HSE06 on r2SCAN geometries run on amorphous In-Ga-Zn oxide (In:Ga:Zn = 4:2:3), Zn atom (bonded to 4 O; 3.52 Å from the defect) at an O vacancy (charge +2; the missing O was bonded to 1 In, 1 Ga and 2 Zn; nearest metals Zn at 2.1 Å, In at 2.5 Å, Ga at 2.6 Å, Zn at 2.7 Å and Zn at 3.5 Å) (remark: such values missed their lab check; a learned potential made the glass; includes a lasting rearrangement of the glass) finished: ⁶⁷Zn NQCC (C_Q) = 14.2 MHz
r2SCAN run on amorphous In-Zn oxide (In:Zn = 1:3), Zn atom (neighbours O at 1.97, 1.98 and 2.03 Å; H at 1.68 Å; nearest metal Zn at 2.91 Å; 1.68 Å from the defect) at an O vacancy holding one H (charge +1; as H on metal; the missing O was bonded to 1 In and 3 Zn; nearest metals Zn at 2.0 Å, Zn at 2.0 Å, In at 2.4 Å, Zn at 2.4 Å and Zn at 3.2 Å) (remark: such values missed their lab check; a learned potential made the glass) finished: ⁶⁷Zn NQCC (C_Q) = 12.1 MHz, quadrupole asymmetry parameter η = 0.35
LAK on r2SCAN geometries run on amorphous indium gallium zinc oxide with an atomic ratio of In:Ga:Zn = 1:3:6, Zn atom (bonded to 4 O at 1.90 to 2.07 Å), pristine, quenched model 4 (remark: such values missed their lab check; a learned potential made the glass; the sign means little, as η is near 1) finished: ⁶⁷Zn NQCC (C_Q) = 21.5 MHz
HSE06 on r2SCAN geometries run on a-In-Zn-O (cation ratio In:Zn = 1:1), Zn atom (neighbours O at 2.01, 2.01, 2.03 and 2.05 Å; H at 1.78 Å; nearest metal Zn at 2.72 Å; 1.78 Å from the defect) at interstitial H (charge -1; as H on metal; nearest metals Zn at 1.8 Å, In at 1.9 Å, Zn at 2.0 Å, Zn at 3.0 Å and In at 3.1 Å) (remark: such values missed their lab check; a learned potential made the glass; it may ionize in a larger cell; usually not the lowest form at this charge) finished: ⁶⁷Zn NQCC (C_Q) = 16.6 MHz, quadrupole asymmetry parameter η = 0.23
r2SCAN run on a-InGaZnO4 obtained at a quenching rate of 3 K ps⁻¹, Zn atom (bonded to 5 O; 3.81 Å from the defect) at an O vacancy holding one H (charge +1; as H on metal; the missing O was bonded to 2 Ga and 1 Zn; nearest metals Ga at 1.7 Å, Zn at 1.8 Å, Ga at 2.1 Å, Zn at 3.6 Å and In at 3.6 Å) (remark: such values missed their lab check; a learned potential made the glass; includes a lasting rearrangement of the glass) finished: ⁶⁷Zn NQCC (C_Q) = -23.8 MHz, quadrupole asymmetry parameter η = 0.27
r2SCAN run on amorphous indium gallium zinc oxide with an atomic ratio of In:Ga:Zn = 2:1:1, Zn atom (bonded to 3 O; to 4 O without the defect; 2.71 Å from the defect) at interstitial H (charge -1; as a hydroxyl; nearest metals In at 2.5 Å, In at 2.7 Å, Zn at 2.7 Å, In at 2.8 Å and Ga at 3.0 Å) (remark: such values missed their lab check; a learned potential made the glass; metals trap two of the electrons, and in HSE06 such forms are almost never as stable as charge +1; includes a lasting rearrangement of the glass) finished: ⁶⁷Zn NQCC (C_Q) = 46.3 MHz, quadrupole asymmetry parameter η = 0.51
HSE06 on r2SCAN geometries run on amorphous In-Ga-Zn oxide (In:Ga:Zn = 1:3:2), Zn atom (bonded to 4 O at 1.93 to 1.94 Å), defect-free, quenched sample 5 (remark: such values missed their lab check; a learned potential made the glass) finished: ⁶⁷Zn NQCC (C_Q) = 12.1 MHz
r2SCAN run on a-In-Zn-O (cation ratio In:Zn = 1:2), Zn atom (bonded to 4 O; 2.60 Å from the defect) at interstitial H (charge -1; as a hydroxyl; nearest metals Zn at 2.5 Å, Zn at 2.5 Å, Zn at 2.6 Å, Zn at 2.6 Å and In at 2.7 Å) (remark: such values missed their lab check; a learned potential made the glass; it may ionize in a larger cell; metals trap two of the electrons, and in HSE06 such forms are almost never as stable as charge +1) finished: ⁶⁷Zn NQCC (C_Q) = 35.3 MHz, quadrupole asymmetry parameter η = 0.31